Calculated properties

Zn substituting for B (site 2 of 2) in GaBP2 (space group P3m1) (1 in 8) was studied in vdW-DF-cx (remark: doubtful: it includes the strain energy of another functional's geometry), where its substitution energy equals 0.12 eV.